First-principles data

| Compound | Symmetry | Case | Functional | Calculated energy band gap [eV] |
|---|---|---|---|---|
| Al₄Te₂SeS | P3m1, No. 156 | biaxially strained by -0.8% in the (0001) plane | PBE0@PBE | 2.2 |